Relaxed structures from a DFT study of interstitial Si in GaAlSb2 (P-4m2)

They can include metastable forms and reference structures, such as a clean host or a free molecule. Learned potentials proposed many of the starting structures, and made any amorphous part.

A periodic cell (Al12Ga12Sb24Si), relaxed in r2SCAN+rVV10 with forces of up to 0.18 eV/Å left:
49
Lattice="-4.3383 -8.6766 -6.1288 4.3383 -8.6766 6.1288 -8.6766 4.3383 6.1288" pbc="T T T"
Si -4.266 -9.425 -3.765
Al -6.466 -6.429 -3.086
Sb -2.262 -8.632 -1.624
Sb -2.167 -4.33 -1.579
Sb -2.127 -12.985 -1.494
Sb -6.561 -8.569 -1.48
Sb -6.446 -4.27 -1.546
Ga -8.626 -4.264 -0.054
Ga -4.351 -12.949 -0.017
Ga -4.372 -8.646 0.015
Ga -4.285 -4.315 -0.006
Ga -8.702 -8.643 0.054
Ga -12.883 -4.334 0.066
Sb 0 -15.046 1.442
Sb -4.34 -10.799 1.535
Sb 0.026 -10.789 1.518
Sb 0.008 -6.614 1.461
Sb -4.307 -6.472 1.514
Sb -8.643 -6.428 1.473
Sb -8.637 -2.126 1.495
Sb -4.254 -2.133 1.486
Sb 0.035 -3.371 2.091
Al -6.48 -6.46 3.043
Al -6.436 -2.158 3.012
Al -10.853 -2.106 2.971
Al -6.516 -10.789 3.061
Al -2.148 -10.776 3.054
Al 2.186 -10.797 3.088
Al -10.73 -6.512 3.051
Al 2.145 -6.513 3.109
Al -2.134 -6.44 3.053
Al -2.16 -2.061 3.141
Sb -6.408 0.032 4.503
Sb -6.462 -12.969 4.571
Sb -6.482 -8.618 4.583
Sb -2.129 -8.607 4.59
Sb -6.507 -4.302 4.58
Sb -2.242 -4.281 4.64
Sb 2.257 -8.671 4.672
Ga -8.604 -0.174 5.892
Ga -8.707 -4.399 6.046
Ga -8.623 -8.555 6.134
Ga -4.309 -8.631 6.108
Ga 0.044 -8.626 6.122
Ga -4.391 -4.317 6.185
Sb 0.038 -6.443 7.625
Sb -4.335 -6.494 7.669
Sb -4.374 -2.139 7.687
Al -2.132 -6.445 9.153

A periodic cell (Al24Ga24Sb48Si, charge +2), relaxed in r2SCAN+rVV10:
97
Lattice="8.6766 0 -12.2576 4.3383 13.0149 -6.1288 8.6766 4.3383 12.2576" pbc="T T T"
Sb 10.847 8.684 -13.789
Sb 10.826 13.021 -13.77
Sb 15.184 13.017 -13.758
Ga 13.002 8.67 -12.257
Ga 12.976 13.019 -12.244
Sb 8.663 2.189 -10.747
Sb 8.682 6.514 -10.739
Sb 13.02 6.507 -10.728
Sb 8.677 10.849 -10.74
Sb 13.035 10.839 -10.744
Sb 17.343 15.192 -10.749
Al 10.847 6.53 -9.202
Al 10.855 10.83 -9.223
Al 15.194 10.848 -9.189
Al 10.845 2.236 -9.143
Sb 6.509 4.341 -7.659
Sb 6.51 8.655 -7.675
Sb 10.855 8.692 -7.651
Sb 15.194 8.678 -7.655
Sb 6.513 13.02 -7.666
Sb 10.964 13.02 -7.719
Sb 15.205 13.019 -7.659
Sb 10.851 4.396 -7.621
Ga 8.665 8.651 -6.164
Ga 8.821 13.026 -6.217
Ga 8.665 4.351 -6.13
Ga 13.038 4.351 -6.124
Ga 13.028 8.681 -6.14
Ga 13.07 13.023 -6.106
Ga 17.362 13.012 -6.132
Si 6.511 13.015 -4.658
Sb 4.336 2.17 -4.61
Sb 8.693 2.184 -4.616
Sb 4.34 6.505 -4.61
Sb 8.679 6.515 -4.603
Sb 13.011 6.522 -4.616
Sb 4.326 10.835 -4.62
Sb 8.693 10.842 -4.617
Sb 13.017 10.843 -4.614
Sb 17.341 10.847 -4.618
Sb 13.02 15.196 -4.61
Sb 17.353 15.181 -4.617
Al 6.514 2.194 -3.094
Al 10.851 2.172 -3.062
Al 6.506 6.494 -3.074
Al 10.851 6.515 -3.07
Al 15.182 6.537 -3.094
Al 15.184 10.852 -3.066
Al 19.511 10.872 -3.093
Al 15.189 15.189 -3.063
Al 6.507 10.781 -3.012
Al 10.876 10.862 -3.042
Al 10.876 15.179 -3.041
Al 19.496 15.204 -3.046
Sb 15.08 4.34 -1.599
Sb 6.513 4.334 -1.522
Sb 10.83 4.345 -1.535
Sb 2.165 4.368 -1.548
Sb 6.516 8.625 -1.486
Sb 10.842 8.679 -1.531
Sb 15.178 8.679 -1.53
Sb 10.867 13.021 -1.511
Sb 15.187 13.02 -1.531
Ga 17.218 4.344 -0.087
Ga 8.68 4.346 0.001
Ga 12.973 4.34 0.01
Ga 4.323 4.377 -0.039
Ga 8.698 8.674 0.018
Ga 13.013 8.686 -0.01
Ga 17.358 8.716 -0.038
Ga 8.714 13.016 0.011
Ga 13.039 13.018 0.007
Ga 17.349 13.019 -0.013
Sb 4.356 2.191 1.513
Sb 8.688 6.505 1.527
Sb 13.016 6.516 1.506
Sb 8.678 10.847 1.522
Sb 13.007 10.847 1.513
Sb 13.018 15.195 1.516
Al 15.178 10.828 3.037
Al 10.843 15.159 3.034
Al 6.52 6.516 3.06
Al 10.856 6.512 3.063
Al 15.156 6.5 3.08
Al 10.851 10.848 3.063
Al 15.185 15.15 3.052
Sb 6.509 4.349 4.595
Sb 10.843 4.344 4.596
Sb 10.845 8.679 4.597
Sb 10.847 13.019 4.602
Ga 8.682 4.339 6.115
Ga 12.99 4.34 6.131
Ga 8.686 8.679 6.123
Ga 13.008 8.676 6.115
Ga 13.029 12.982 6.092
Sb 8.677 6.502 7.64
Al 10.842 6.549 9.178

A periodic cell (Al24Ga24Sb48Si), relaxed in r2SCAN+rVV10:
97
Lattice="8.6766 0 -12.2576 4.3383 13.0149 -6.1288 8.6766 4.3383 12.2576" pbc="T T T"
Ga 12.996 12.969 -18.359
Sb 11.348 13.265 -13.919
Sb 10.824 8.696 -13.747
Ga 13.029 8.691 -12.282
Ga 8.661 8.476 -12.225
Ga 13.308 13.091 -12.217
Sb 8.747 2.194 -10.841
Sb 13.024 6.525 -10.756
Sb 13.026 10.883 -10.783
Sb 8.671 6.356 -10.715
Sb 8.527 10.663 -10.737
Sb 17.356 15.191 -10.736
Al 6.621 2.348 -9.304
Al 10.798 10.884 -9.321
Al 10.862 2.191 -9.222
Al 10.853 6.509 -9.212
Al 15.183 10.869 -9.218
Sb 10.824 4.349 -7.666
Sb 10.823 8.722 -7.732
Sb 15.182 8.699 -7.68
Sb 6.479 13.021 -7.651
Sb 10.802 13.011 -7.726
Sb 15.171 13.028 -7.667
Sb 6.504 4.404 -7.635
Sb 6.47 8.705 -7.636
Ga 4.925 0.478 -6.255
Ga 8.675 8.719 -6.168
Ga 12.991 8.684 -6.188
Ga 8.665 13.032 -6.156
Ga 12.962 12.986 -6.202
Ga 12.963 4.337 -6.134
Ga 8.678 4.386 -6.129
Ga 4.34 4.451 -6.12
Ga 4.321 8.75 -6.087
Ga 17.332 13.039 -6.127
Sb 12.987 10.837 -4.653
Sb 12.981 15.14 -4.687
Sb 8.719 2.23 -4.587
Sb 13.001 6.523 -4.64
Sb 4.347 6.587 -4.59
Sb 8.69 6.56 -4.624
Sb 8.659 10.869 -4.624
Sb 17.336 10.861 -4.614
Sb 17.317 15.218 -4.611
Sb 4.383 2.331 -4.544
Sb 4.212 10.862 -4.504
Al 6.53 6.546 -3.07
Al 10.853 6.542 -3.075
Al 15.159 6.512 -3.078
Al 15.147 10.82 -3.101
Al 6.477 10.863 -3.093
Al 10.836 10.858 -3.085
Al 19.518 10.904 -3.089
Al 15.116 15.141 -3.109
Al 6.563 2.23 -3.031
Al 10.87 2.205 -3.042
Al 19.336 15.31 -2.872
Sb 2.213 4.367 -1.604
Sb 6.69 13.033 -1.56
Sb 10.914 13.033 -1.557
Sb 15.193 4.345 -1.533
Sb 6.56 4.395 -1.505
Sb 10.868 4.383 -1.522
Sb 6.531 8.708 -1.527
Sb 10.858 8.701 -1.525
Sb 15.165 8.67 -1.541
Sb 15.202 12.971 -1.549
Si 16.996 15.899 -0.94
Ga 17.397 8.647 -0.113
Ga 4.356 4.362 -0.032
Ga 8.718 4.359 0.024
Ga 13.032 4.357 -0.01
Ga 8.695 8.684 0.007
Ga 13.015 8.68 0.018
Ga 8.797 13.027 -0.002
Ga 13.054 13.005 -0.023
Sb 4.344 2.193 1.486
Sb 13.048 6.507 1.546
Sb 8.693 10.86 1.52
Sb 13.01 10.858 1.526
Sb 12.962 15.161 1.519
Sb 8.72 6.524 1.553
Al 6.513 2.181 3.023
Al 6.516 6.524 3.049
Al 10.89 6.508 3.108
Al 10.848 10.859 3.078
Al 15.173 10.882 3.07
Al 10.821 15.177 3.082
Al 15.093 15.192 3.088
Sb 10.531 4.285 4.546
Sb 6.42 4.345 4.574
Sb 10.855 8.692 4.622
Sb 10.837 13.019 4.629
Ga 8.666 8.699 6.113
Ga 8.494 4.331 6.183
Sb 8.647 6.527 7.639
Al 10.822 6.49 9.166

A periodic cell (Al24Ga24Sb48Si, charge -2), relaxed in r2SCAN+rVV10:
97
Lattice="8.6766 0 -12.2576 4.3383 13.0149 -6.1288 8.6766 4.3383 12.2576" pbc="T T T"
Si 13.021 12.091 -16.296
Al 10.998 10.952 -15.436
Sb 10.804 8.748 -13.823
Sb 10.79 13 -13.736
Sb 15.254 13.029 -13.72
Ga 13.008 8.678 -12.332
Ga 13.017 13.019 -12.285
Ga 8.718 8.656 -12.227
Ga 8.685 12.959 -12.182
Sb 8.708 2.284 -10.817
Sb 13.013 6.523 -10.771
Sb 13.013 10.836 -10.762
Sb 8.685 6.515 -10.728
Sb 8.666 10.799 -10.7
Sb 17.376 15.224 -10.677
Al 6.576 2.099 -9.238
Al 10.823 2.144 -9.203
Al 10.86 6.509 -9.199
Al 10.859 10.848 -9.202
Al 15.177 10.841 -9.214
Sb 6.539 8.616 -7.768
Sb 6.506 4.264 -7.699
Sb 10.846 4.33 -7.67
Sb 10.828 8.682 -7.656
Sb 15.169 8.673 -7.664
Sb 6.5 13.019 -7.692
Sb 10.858 13.024 -7.662
Sb 15.186 13.006 -7.658
Ga 8.664 4.334 -6.154
Ga 8.669 13.014 -6.165
Ga 12.998 4.333 -6.13
Ga 8.636 8.674 -6.144
Ga 12.994 8.68 -6.136
Ga 13.016 13.009 -6.126
Ga 17.374 13.012 -6.147
Sb 4.335 6.21 -4.733
Sb 8.675 2.168 -4.62
Sb 8.636 6.504 -4.627
Sb 12.993 6.512 -4.616
Sb 12.976 10.845 -4.595
Sb 17.369 10.841 -4.625
Sb 8.598 10.856 -4.633
Sb 13.051 15.174 -4.593
Sb 17.439 15.187 -4.635
Sb 4.316 2.067 -4.546
Sb 4.357 9.43 -4.185
Al 6.374 10.984 -3.168
Al 6.517 2.189 -3.061
Al 10.833 2.175 -3.059
Al 10.809 6.514 -3.085
Al 15.177 6.502 -3.096
Al 2.228 6.565 -3.123
Al 6.437 6.559 -3.113
Al 10.771 10.836 -3.072
Al 15.181 10.852 -3.091
Al 10.846 15.163 -3.081
Al 15.261 15.166 -3.077
Sb 2.167 4.394 -1.564
Sb 6.531 8.748 -1.572
Sb 15.197 8.68 -1.561
Sb 10.837 4.349 -1.531
Sb 6.504 4.378 -1.545
Sb 15.212 4.355 -1.542
Sb 10.808 8.665 -1.52
Sb 10.818 13.005 -1.517
Sb 15.222 13.003 -1.521
Ga 0.024 0.044 -0.024
Ga 4.33 4.335 -0.02
Ga 8.661 4.322 -0.007
Ga 13.03 4.332 -0.033
Ga 8.621 8.615 0.013
Ga 13.015 8.65 -0.049
Ga 17.373 8.77 -0.038
Ga 13.021 12.996 -0.05
Ga 8.688 13.055 0.085
Sb 4.329 2.161 1.506
Sb 8.691 6.461 1.546
Sb 13.046 6.49 1.503
Sb 8.669 10.806 1.504
Sb 13.017 10.818 1.476
Sb 13.015 15.17 1.482
Al 10.873 6.444 3.047
Al 6.494 6.498 3.048
Al 10.833 10.779 2.998
Al 15.189 10.769 3.015
Al 15.165 15.182 3.044
Al 10.881 15.207 3.064
Sb 10.79 12.962 4.482
Sb 6.488 4.325 4.589
Sb 10.887 4.303 4.621
Sb 10.845 8.619 4.562
Ga 13 12.614 5.826
Ga 8.679 4.327 6.086
Ga 13.02 8.414 6.056
Ga 8.679 8.672 6.101
Sb 8.673 6.499 7.621
Al 10.819 6.532 9.201

A periodic cell (Al24Ga24Sb48Si, charge -1, atomic moments summing to 0.4 μB), relaxed in r2SCAN+rVV10:
97
Lattice="8.6766 0 -12.2576 4.3383 13.0149 -6.1288 8.6766 4.3383 12.2576" pbc="T T T"
Sb 10.837 8.729 -13.813
Sb 10.781 12.98 -13.734
Sb 15.22 12.975 -13.729
Ga 13.003 8.689 -12.278
Ga 12.997 13.014 -12.274
Sb 8.68 6.788 -10.842
Sb 13 6.524 -10.745
Sb 8.639 10.947 -10.684
Sb 13.004 10.852 -10.74
Sb 17.356 15.193 -10.731
Sb 8.677 3.533 -10.3
Si 8.672 0.951 -10.114
Al 6.582 2.079 -9.199
Al 10.767 2.083 -9.192
Al 6.555 6.484 -9.243
Al 10.805 6.499 -9.23
Al 10.839 10.85 -9.194
Al 15.173 10.855 -9.196
Sb 6.466 4.31 -7.67
Sb 10.871 4.316 -7.662
Sb 6.497 8.642 -7.681
Sb 10.828 8.667 -7.668
Sb 15.162 8.688 -7.657
Sb 6.474 13.017 -7.66
Sb 10.822 13.033 -7.674
Sb 15.166 13.038 -7.67
Ga 8.665 4.347 -6.176
Ga 8.649 13.021 -6.151
Ga 17.345 13.045 -6.16
Ga 12.984 13.061 -6.16
Ga 4.306 0.045 -6.082
Ga 4.344 4.337 -6.103
Ga 12.997 4.372 -6.101
Ga 8.656 8.684 -6.142
Ga 12.988 8.695 -6.136
Ga 21.675 17.329 -6.13
Sb 4.336 10.727 -4.702
Sb 4.316 2.197 -4.582
Sb 8.664 2.184 -4.629
Sb 4.34 6.488 -4.609
Sb 8.667 6.506 -4.627
Sb 13.013 6.541 -4.588
Sb 8.643 10.855 -4.617
Sb 12.968 10.894 -4.649
Sb 17.342 10.874 -4.638
Sb 12.968 15.218 -4.616
Sb 17.351 15.209 -4.626
Al 6.503 2.187 -3.078
Al 10.833 2.19 -3.088
Al 6.505 6.519 -3.07
Al 10.829 6.532 -3.072
Al 15.193 6.525 -3.08
Al 6.455 10.851 -3.092
Al 10.816 10.869 -3.077
Al 15.145 10.919 -3.136
Al 19.522 10.909 -3.111
Al 15.16 15.232 -3.105
Al 19.558 15.209 -3.117
Sb 2.212 4.389 -1.625
Sb 15.126 8.749 -1.631
Sb 15.168 13.074 -1.566
Sb 6.489 4.352 -1.527
Sb 10.832 4.356 -1.538
Sb 15.186 4.358 -1.541
Sb 6.506 8.689 -1.533
Sb 10.843 8.699 -1.525
Sb 10.824 13.029 -1.523
Ga 17.348 9.075 -0.299
Ga 17.341 13.257 -0.067
Ga 4.312 4.35 -0.002
Ga 8.661 4.366 -0.014
Ga 13.012 4.361 -0.028
Ga 8.671 8.684 -0.004
Ga 13.027 8.695 -0.008
Ga 13.01 13.033 -0.025
Ga 8.686 12.982 0.056
Sb 4.26 2.168 1.509
Sb 8.697 6.522 1.528
Sb 13.081 6.517 1.509
Sb 13.031 10.865 1.509
Sb 13.004 15.199 1.502
Sb 8.696 10.818 1.562
Al 6.443 2.185 3.054
Al 6.504 6.518 3.052
Al 10.893 6.526 3.052
Al 10.871 10.833 3.071
Al 10.843 15.202 3.057
Al 15.145 15.176 3.081
Sb 6.479 4.354 4.603
Sb 10.848 4.363 4.599
Sb 10.865 8.677 4.618
Sb 10.842 13.016 4.58
Ga 8.665 4.351 6.096
Ga 8.67 8.696 6.102
Ga 13.014 12.913 6.087
Sb 8.669 6.523 7.622
Al 10.819 6.502 9.183

A periodic cell (Al24Ga24Sb48Si, charge +1, atomic moments summing to 0.4 μB), relaxed in r2SCAN+rVV10 with forces of up to 0.12 eV/Å left:
97
Lattice="8.6766 0 -12.2576 4.3383 13.0149 -6.1288 8.6766 4.3383 12.2576" pbc="T T T"
Sb 10.826 8.662 -13.752
Sb 10.82 12.993 -13.783
Sb 15.172 13.033 -13.774
Ga 8.697 4.351 -12.283
Ga 13.017 8.709 -12.269
Ga 12.973 13.045 -12.259
Sb 13.027 10.872 -10.752
Sb 17.341 15.194 -10.756
Sb 8.655 2.169 -10.728
Sb 8.669 6.488 -10.719
Sb 13.02 6.564 -10.727
Sb 8.666 10.842 -10.722
Al 10.929 2.238 -9.222
Al 10.846 6.535 -9.197
Al 6.503 10.828 -9.17
Al 10.856 10.851 -9.217
Al 15.187 10.861 -9.2
Sb 10.852 8.705 -7.657
Sb 15.194 8.696 -7.656
Sb 10.913 13.029 -7.697
Sb 15.192 13.027 -7.663
Sb 6.5 4.333 -7.648
Sb 10.855 4.381 -7.644
Sb 6.487 8.659 -7.646
Sb 6.51 13.02 -7.61
Ga 8.67 8.699 -6.157
Ga 8.676 4.37 -6.141
Ga 13.029 4.357 -6.131
Ga 13.024 8.69 -6.139
Ga 13.043 13.024 -6.125
Ga 17.351 13.011 -6.138
Ga 8.789 13.111 -6.135
Ga 21.576 17.259 -6.129
Sb 4.326 2.143 -4.593
Sb 8.682 2.202 -4.622
Sb 4.329 6.459 -4.607
Sb 8.687 6.544 -4.623
Sb 13.016 6.526 -4.616
Sb 4.225 10.705 -4.624
Sb 8.684 10.881 -4.608
Sb 13.015 10.853 -4.61
Sb 17.345 10.851 -4.609
Sb 13.042 15.199 -4.624
Sb 17.327 15.182 -4.624
Si 6.45 13.08 -4.549
Al 6.513 2.194 -3.087
Al 10.845 2.179 -3.073
Al 6.516 6.528 -3.099
Al 10.851 6.528 -3.077
Al 15.181 6.526 -3.079
Al 6.431 10.826 -3.1
Al 15.183 10.851 -3.062
Al 19.511 10.858 -3.072
Al 15.184 15.186 -3.061
Al 2.166 2.191 -3.041
Al 10.864 10.872 -3.048
Al 19.448 15.149 -3.043
Sb 15.117 4.338 -1.57
Sb 6.538 4.369 -1.564
Sb 2.196 4.362 -1.521
Sb 10.838 4.355 -1.544
Sb 6.508 8.674 -1.531
Sb 10.85 8.69 -1.532
Sb 15.188 8.677 -1.522
Sb 10.869 13.047 -1.528
Sb 15.182 13.018 -1.521
Ga 12.983 4.341 -0.001
Ga 4.391 4.448 -0.041
Ga 8.683 4.354 -0.013
Ga 8.68 8.675 -0.014
Ga 13.018 8.682 -0.003
Ga 8.706 13.022 -0.014
Ga 13.027 13.021 0.014
Ga 17.333 13 0.022
Ga 17.332 17.339 0.005
Sb 4.457 2.313 1.509
Sb 8.678 6.515 1.514
Sb 13.009 6.511 1.515
Sb 8.662 10.844 1.494
Sb 13.007 10.846 1.521
Sb 13.019 15.197 1.533
Al 10.826 10.828 3.038
Al 10.832 15.171 3.039
Al 6.586 2.217 3.088
Al 6.517 6.532 3.062
Al 10.841 6.507 3.06
Al 15.152 6.491 3.089
Al 15.169 10.833 3.063
Sb 10.839 4.341 4.603
Sb 6.525 4.376 4.619
Sb 10.838 8.672 4.598
Sb 10.811 12.997 4.562
Ga 8.687 4.35 6.141
Ga 13 8.639 6.127
Ga 8.681 8.68 6.133
Ga 12.961 12.912 6.08
Sb 8.686 6.514 7.665

A periodic cell (Al12Ga12Sb24Si, charge +2), relaxed in r2SCAN+rVV10:
49
Lattice="-4.3383 -8.6766 -6.1288 4.3383 -8.6766 6.1288 -8.6766 4.3383 6.1288" pbc="T T T"
Si -4.346 -8.681 -3.077
Al -6.545 -6.478 -3.056
Sb -2.181 -13.019 -1.521
Sb -6.591 -8.688 -1.474
Sb -2.114 -8.674 -1.461
Sb -6.498 -4.329 -1.521
Sb -2.184 -4.346 -1.549
Ga -8.673 -4.324 -0.015
Ga -4.329 -4.337 -0.012
Ga -4.361 -8.684 0.085
Sb 0.004 -15.108 1.48
Sb -4.346 -10.876 1.539
Sb -8.666 -6.476 1.519
Sb -4.341 -6.478 1.524
Sb -8.663 -2.169 1.502
Sb -4.338 -2.18 1.498
Sb 0.007 -2.243 1.468
Sb -0.006 -10.848 1.552
Sb -0.008 -6.503 1.56
Al -6.5 -2.181 3.048
Al -6.516 -10.836 3.063
Al -2.185 -10.839 3.081
Al -10.816 -6.529 3.067
Al -6.503 -6.5 3.063
Al -2.192 -6.518 3.081
Al 2.176 -6.521 3.087
Al -10.804 -2.156 3.054
Al -2.201 -2.213 3.063
Sb -6.487 -13.003 4.582
Sb -6.464 -8.672 4.577
Sb -2.167 -8.678 4.607
Sb 2.135 -8.691 4.602
Sb -2.166 -4.351 4.607
Sb -6.489 -4.334 4.59
Sb -6.481 0.007 4.551
Ga -8.65 -8.541 6.023
Ga -8.659 -0.138 6.02
Ga -4.325 -8.669 6.134
Ga -0.012 -8.684 6.137
Ga -4.336 -4.352 6.128
Ga -0.007 -4.342 6.131
Ga -8.551 -4.334 6.211
Ga -4.466 -0.012 6.243
Sb -4.331 -6.51 7.642
Sb -0.004 -6.512 7.633
Sb -4.346 -2.212 7.672
Al -6.481 -6.509 9.189
Al -2.167 -6.485 9.176
Ga -4.336 -4.328 12.183

A periodic cell (Al12Ga12Sb24Si), relaxed in r2SCAN+rVV10 with forces of up to 0.16 eV/Å left:
49
Lattice="-4.3383 -8.6766 -6.1288 4.3383 -8.6766 6.1288 -8.6766 4.3383 6.1288" pbc="T T T"
Ga -4.519 -8.598 -5.965
Al -2.221 -6.463 -3.073
Al -6.645 -6.491 -2.95
Sb -2.141 -12.934 -1.605
Sb -6.476 -8.658 -1.481
Sb -2.177 -8.623 -1.537
Sb -2.159 -4.291 -1.548
Sb -6.353 -4.142 -1.493
Ga -0.014 -12.959 -0.019
Ga -8.713 -4.336 -0.015
Ga -4.305 -8.766 0.059
Ga -4.226 -4.34 0.098
Sb 0.064 -10.765 1.459
Sb -8.667 -6.492 1.485
Sb -4.332 -6.546 1.511
Sb 0.008 -6.459 1.495
Sb -0.024 -2.154 1.547
Sb -8.721 -2.144 1.502
Sb -4.344 -2.122 1.511
Sb -0.118 -15.071 1.597
Sb -4.331 -10.966 1.582
Al -2.097 -10.743 2.997
Al -10.824 -6.419 3.025
Al -2.163 -6.441 3.037
Al -6.533 -2.13 3.027
Al -6.538 -10.795 3.086
Al -6.507 -6.46 3.05
Al -2.193 -2.101 3.075
Si -4.331 -13.7 3.537
Sb -2.22 -8.618 4.534
Sb 2.186 -8.647 4.537
Sb -6.509 -8.616 4.597
Sb -6.478 -4.285 4.567
Sb -2.205 -4.281 4.558
Sb -6.493 0.01 4.587
Sb -6.733 -12.905 4.693
Ga -0.018 -8.779 5.954
Ga 0.012 -4.319 5.993
Ga -4.337 -8.641 6.125
Ga -8.653 -4.267 6.067
Ga -4.331 -4.333 6.138
Ga -8.67 0.048 6.107
Ga -4.335 0.004 6.109
Sb 0.014 -6.554 7.395
Sb -4.333 -2.151 7.628
Sb -4.239 -6.494 7.664
Al -6.447 -6.479 9.142
Al -6.496 -2.113 9.161
Al -2.042 -6.483 9.257

A periodic cell (Al12Ga12Sb24Si), relaxed in r2SCAN+rVV10 with forces of up to 0.19 eV/Å left:
49
Lattice="-4.3383 -8.6766 -6.1288 4.3383 -8.6766 6.1288 -8.6766 4.3383 6.1288" pbc="T T T"
Si -3.786 -8.719 -3.617
Al -6.523 -6.473 -3.07
Sb -2.233 -12.92 -1.563
Sb -6.411 -8.702 -1.606
Sb -2.212 -4.421 -1.574
Sb -6.5 -4.344 -1.503
Sb -2.134 -8.665 -1.368
Ga -4.365 -13.003 0.028
Ga -8.587 -8.691 -0.027
Ga -4.331 -4.365 0.01
Ga -12.837 -4.339 0.046
Ga -8.656 -4.334 0.013
Ga -4.348 -8.691 0.092
Ga 0.08 -8.636 0.115
Sb -0.087 -14.927 1.439
Sb -8.704 -6.513 1.492
Sb -0.167 -2.454 1.506
Sb -8.705 -2.168 1.508
Sb -4.382 -2.194 1.507
Sb -4.377 -10.864 1.581
Sb -0.009 -10.812 1.574
Sb -4.378 -6.493 1.563
Sb -0.017 -6.476 1.599
Al -10.883 -6.418 2.976
Al -10.889 -2.25 2.985
Al -2.196 -10.855 3.098
Al 2.161 -10.857 3.138
Al -6.56 -10.835 3.076
Al -6.559 -6.466 3.07
Al -2.216 -6.496 3.108
Al 2.169 -6.495 3.146
Al -2.27 -2.277 3.108
Al -6.536 -2.175 3.057
Sb -6.439 -13.014 4.56
Sb -2.15 -8.68 4.615
Sb -6.494 -8.645 4.574
Sb -6.515 -4.323 4.629
Sb -6.449 -0.013 4.585
Sb 2.247 -8.681 4.677
Sb -2.242 -4.375 4.7
Ga -8.705 -8.438 5.992
Ga -8.675 -0.192 5.981
Ga -4.335 -8.667 6.132
Ga 0.034 -8.686 6.142
Ga -4.392 -4.352 6.223
Sb -0.009 -6.514 7.645
Sb -4.378 -6.535 7.696
Sb -4.386 -2.15 7.677
Al -2.176 -6.522 9.181

A periodic cell (Al12Ga12Sb24Si, charge +1, atomic moments summing to 0.4 μB), relaxed in r2SCAN+rVV10 with forces of up to 0.25 eV/Å left:
49
Lattice="-4.3383 -8.6766 -6.1288 4.3383 -8.6766 6.1288 -8.6766 4.3383 6.1288" pbc="T T T"
Si -4.081 -8.686 -3.45
Al -6.517 -6.433 -3.09
Sb -2.22 -12.921 -1.578
Sb -6.503 -8.637 -1.568
Sb -2.214 -4.319 -1.601
Sb -2.139 -8.612 -1.454
Sb -6.499 -4.286 -1.541
Ga -4.356 -12.962 -0.003
Ga -8.673 -8.639 0.014
Ga -4.367 -8.639 0.045
Ga -8.666 -4.283 -0.023
Ga -4.335 -4.3 -0.018
Sb -0.03 -14.957 1.413
Sb -0.062 -2.352 1.408
Sb -4.365 -10.816 1.532
Sb -0.009 -10.793 1.532
Sb -0.022 -6.457 1.538
Sb -8.696 -6.445 1.486
Sb -4.358 -6.445 1.511
Sb -8.676 -2.125 1.486
Sb -4.342 -2.134 1.48
Al -10.864 -6.424 2.995
Al -6.531 -6.434 3.034
Al -2.197 -2.166 3.045
Al -10.846 -2.136 2.995
Al -6.501 -2.136 3.022
Al -6.541 -10.798 3.05
Al -2.192 -10.798 3.06
Al 2.166 -6.456 3.076
Al -2.207 -6.449 3.067
Sb -6.473 -8.611 4.545
Sb -6.451 0.034 4.543
Sb -6.482 -12.965 4.574
Sb -2.166 -8.626 4.581
Sb 2.17 -8.63 4.606
Sb -6.501 -4.285 4.58
Sb -2.191 -4.295 4.613
Ga -8.67 -0.18 5.917
Ga -8.681 -8.431 5.955
Ga -8.63 -12.976 6.095
Ga -4.331 -8.624 6.113
Ga -0.005 -8.632 6.116
Ga -4.356 -4.293 6.137
Ga -8.587 -4.288 6.184
Sb -4.339 -6.465 7.633
Sb -0.002 -6.461 7.622
Sb -4.368 -2.13 7.65
Al -6.49 -6.453 9.184
Al -2.17 -6.457 9.166

A periodic cell (Al12Ga12Sb24Si, charge +1, atomic moments summing to 0.4 μB), relaxed in r2SCAN+rVV10 with forces of up to 0.11 eV/Å left:
49
Lattice="-4.3383 -8.6766 -6.1288 4.3383 -8.6766 6.1288 -8.6766 4.3383 6.1288" pbc="T T T"
Al -2.164 -6.517 -3.058
Al -6.464 -6.424 -3.086
Al -2.193 -10.853 -3.04
Sb -2.176 -13.025 -1.531
Sb -2.166 -8.679 -1.523
Sb -6.397 -8.55 -1.512
Sb -2.154 -4.362 -1.514
Sb -6.494 -4.307 -1.5
Ga -4.325 -12.97 0.025
Ga -0.011 -13.035 0.002
Ga -8.606 -8.57 -0.004
Ga -4.274 -8.616 0.047
Ga -4.319 -4.355 0.019
Ga 0 -4.378 0.032
Ga -8.683 -4.333 -0.019
Ga -0.061 -8.741 0.052
Sb 0.029 -15.202 1.504
Sb -4.315 -10.807 1.529
Sb -8.707 -6.457 1.549
Sb -0.015 -6.546 1.528
Sb -8.688 -2.183 1.502
Sb 0.019 -2.18 1.503
Sb -4.308 -2.133 1.496
Sb -0.011 -10.893 1.554
Sb -4.352 -6.478 1.576
Al -6.499 -10.874 3.031
Al 2.156 -10.871 3.091
Al -2.169 -10.83 3.095
Al -6.536 -6.58 3.069
Al -2.177 -6.489 3.072
Al 2.144 -6.509 3.059
Al -6.541 -2.264 3.069
Al -2.128 -2.079 3.092
Si -4.373 -2.119 4.55
Sb -6.505 -13.036 4.57
Sb -6.539 -8.731 4.588
Sb 2.189 -8.681 4.59
Sb -2.169 -8.649 4.606
Sb -6.609 -4.451 4.626
Sb -2.17 -4.315 4.616
Sb -6.507 -0.015 4.589
Ga -4.357 -8.708 6.104
Ga 0.009 -8.614 6.108
Ga -4.409 -4.456 6.133
Ga -8.659 4.33 6.117
Sb 0.027 -6.474 7.649
Sb -4.357 -2.192 7.604
Sb -4.351 -6.592 7.68
Al -2.144 -6.515 9.166
